[transition-state theory on optB88-vdW//r²SCAN+rVV10] wurtzite-structure (B4) CoO(0001) with 5.7 bridging OH per nm², standing in for the native oxide of cobalt, reaction C6H6N* + H* → aniline at a full inhibitor layer of aniline (bound by aniline + OH* → C6H6N* + H2O; 3.6 per nm²), lateral cell area: 1.40 nm² (remark: r2SCAN+rVV10 missed its lab check on layers' densities and losses; a lower path may exist; this method nearly closes the oxide's gap): Arrhenius parameter E_a for the forward rate constant at 250 °C = 0.69 eV, log10(k_f/s⁻¹) at 250 °C = 6.0, log10 of the rate constant of the reverse reaction in s⁻¹ at 250 °C = 10.2
[harmonic transition-state theory on rev-vdW-DF2] SiClI(ads) → SiI(ads) + Cl(ads) on TiSi(210) (Si termination, b < c < a setting) (remark: this method missed its lab check on barriers): lg(k_fwd/s⁻¹) at 200 °C = 10.8, lg(k_fwd/s⁻¹) at 300 °C = 11.2, lg(k_fwd/s⁻¹) at 400 °C = 11.4, base-10 logarithm of the per-site reverse rate constant in s⁻¹ at 300 °C and unit coverages = 11.3